DFT results

Formula & System & Method & Remark & Result \\
\hline
amorphous In-Ga-Zn-O (In:Ga:Zn = 1:1:2) & Zn atom (bonded to 5 O; 3.77 Å from the defect) at interstitial H (charge -1; as H on metal; nearest metals Ga at 1.7 Å, Zn at 1.8 Å, Zn at 2.3 Å, Ga at 2.4 Å and Ga at 3.5 Å) & DFT (r2SCAN) & such values missed their lab check; a learned potential made the glass; usually not the lowest form at this charge & quadrupole coupling C_Q of ⁶⁷Zn 24.6 MHz; field-gradient asymmetry η 0.84 \\
amorphous indium zinc oxide with an atomic In:Zn ratio of 1:2 & Zn atom (bonded to 4 O; 2.98 Å from the defect) at an O vacancy with two H 4.3 Å away (charge 0; as two H on metals; the missing O was bonded to 4 In; the metals nearest to the vacant site are In at 2.2 Å, In at 2.7 Å, In at 2.7 Å, In at 2.9 Å and Zn at 3.0 Å) & HSE06 on r2SCAN geometries & such values missed their lab check; a learned potential made the glass; includes a lasting rearrangement of the glass & quadrupole coupling C_Q of ⁶⁷Zn 18.9 MHz \\
amorphous In-Zn oxide (In:Zn = 1:3) & Zn atom (with a share of the trapped electrons; neighbours O at 1.94, 2.08 and 2.11 Å; nearest metal Zn at 2.45 Å; 2.38 Å from the defect) at interstitial H (charge -1; as a hydroxyl; nearest metals Zn at 2.4 Å, Zn at 2.4 Å, Zn at 2.7 Å, Zn at 2.8 Å and Zn at 2.9 Å) & DFT (r2SCAN) & such values missed their lab check; a learned potential made the glass; it may ionize in a larger cell; metals trap two of the electrons, and in HSE06 such forms are almost never as stable as charge +1; includes a lasting rearrangement of the glass & quadrupole coupling C_Q of ⁶⁷Zn -22.2 MHz; field-gradient asymmetry η 0.75 \\
amorphous gallium zinc oxide with an atomic Ga:Zn ratio of 1:1 & Zn atom (bonded to 4 O; 3.91 Å from the defect) at interstitial H (charge +1; as a hydroxyl; nearest metals Ga at 2.4 Å, Zn at 2.6 Å, Ga at 3.2 Å, Zn at 3.4 Å and Zn at 3.6 Å) & DFT (r2SCAN) & such values missed their lab check; a learned potential made the glass; includes a lasting rearrangement of the glass & quadrupole coupling C_Q of ⁶⁷Zn -20.3 MHz; field-gradient asymmetry η 0.45 \\
amorphous gallium zinc oxide with an atomic Ga:Zn ratio of 1:2 & Zn atom (bonded to 4 O; 1.65 Å from the defect) at an O vacancy (charge +2; the missing O was bonded to 1 Ga and 2 Zn; nearest metals Zn at 1.7 Å, Ga at 2.6 Å, Zn at 3.1 Å, Zn at 3.2 Å and Ga at 3.3 Å) & DFT (r2SCAN) & such values missed their lab check; a learned potential made the glass & quadrupole coupling C_Q of ⁶⁷Zn -28.4 MHz; field-gradient asymmetry η 0.81 \\
amorphous gallium zinc oxide with an atomic Ga:Zn ratio of 5:1 & Zn atom (bonded to 5 O; 2.58 Å from the defect) at interstitial H (charge -1; as a hydroxyl; nearest metals Ga at 2.5 Å, Ga at 2.5 Å, Ga at 2.5 Å, Zn at 2.6 Å and Ga at 3.2 Å) & HSE06 on r2SCAN geometries & such values missed their lab check; a learned potential made the glass; metals trap two of the electrons & quadrupole coupling C_Q of ⁶⁷Zn -18.6 MHz \\
amorphous Ga-Zn oxide (Ga:Zn = 2:1) & Zn atom (bonded to 5 O; to 4 O without the defect; 3.84 Å from the defect) at an O vacancy holding one H (charge +1; as H on metal; the missing O was bonded to 3 Ga; nearest metals Ga at 1.8 Å, Ga at 1.9 Å, Ga at 2.8 Å, Ga at 3.5 Å and Ga at 3.7 Å) & DFT (r2SCAN) & such values missed their lab check; a learned potential made the glass; includes a lasting rearrangement of the glass & quadrupole coupling C_Q of ⁶⁷Zn -20.0 MHz; field-gradient asymmetry η 0.47 \\
amorphous In-Ga-Zn oxide (In:Ga:Zn = 1:1:4) & Zn atom (neighbours O at 2.07, 2.10, 2.13 and 2.27 Å; H at 1.67 Å; nearest metal In at 2.80 Å; 1.67 Å from the defect) at an O vacancy with one H 4.2 Å away (charge -1; as H on metal; the missing O was bonded to 1 In and 3 Zn; the metals nearest to the vacant site are Ga at 1.5 Å, In at 1.8 Å, Zn at 2.5 Å, Zn at 2.6 Å and Zn at 3.3 Å) & HSE06 on r2SCAN geometries & such values missed their lab check; a learned potential made the glass; metals trap two of the electrons, and in HSE06 such forms are almost never as stable as charge +1 & quadrupole coupling C_Q of ⁶⁷Zn -17.7 MHz; field-gradient asymmetry η 0.74 \\
amorphous In-Ga-Zn-O (In:Ga:Zn = 1:2:1) & Zn atom (bonded to 5 O at 1.93 to 2.48 Å), melt-quench model no. 6, without defects & r2SCAN with semicore states & such values missed their lab check; a learned potential made the glass & quadrupole coupling C_Q of ⁶⁷Zn -15.6 MHz \\
amorphous indium zinc oxide with an atomic In:Zn ratio of 2:1 & Zn atom (bonded to 4 O; 3.90 Å from the defect) at an O vacancy holding two H (charge 0; as two H on metals; the missing O was bonded to 4 In; nearest metals In at 1.7 Å, In at 2.4 Å, In at 2.4 Å, In at 2.8 Å and Zn at 3.7 Å) & DFT (r2SCAN) & such values missed their lab check; a learned potential made the glass; includes a lasting rearrangement of the glass & quadrupole coupling C_Q of ⁶⁷Zn -14.1 MHz; field-gradient asymmetry η 0.42 \\
amorphous In-Ga-Zn-O (In:Ga:Zn = 3:1:2) & Zn atom (bonded to 4 O; 3.17 Å from the defect) at an O vacancy (charge +2; the missing O was bonded to 2 In, 1 Ga and 1 Zn; nearest metals In at 1.9 Å, Ga at 2.0 Å, In at 2.6 Å, In at 2.9 Å and Zn at 3.2 Å) & DFT (r2SCAN) & such values missed their lab check; a learned potential made the glass; includes a lasting rearrangement of the glass; the sign means little, as η is near 1 & quadrupole coupling C_Q of ⁶⁷Zn -20.9 MHz; field-gradient asymmetry η 0.96 \\
amorphous In-Ga-Zn oxide (In:Ga:Zn = 2:1:3) & Zn atom (bonded to 4 O; to 5 O without the defect; 2.37 Å from the defect) at an O vacancy (charge 0; the missing O was bonded to 2 In and 1 Zn; nearest metals In at 1.7 Å, In at 2.2 Å, Zn at 2.4 Å, In at 3.0 Å and In at 3.1 Å) & LAK on r2SCAN geometries & such values missed their lab check; a learned potential made the glass; the sign means little, as η is near 1 & quadrupole coupling C_Q of ⁶⁷Zn 37.8 MHz \\